[rSCAN] intermetallic HfCu5 [#216], at 10 GPa: density of states within about 0.2 eV of the Fermi level = 0.511 states/eV per atom
[PET-OMat-S (machine-learned potential)] W4Re [R-3m]: volume = 16.0 Å³/atom
[DFT (PBE)] intermetallic FePtNi2 [#187], +2.4% uniaxial strain along [1-100]: mean transverse strain = -0.657 %
[PET-OMat-S+D3(BJ) (machine-learned potential)] Bi3InSe3Te3 [#160]: bulk modulus = 37 GPa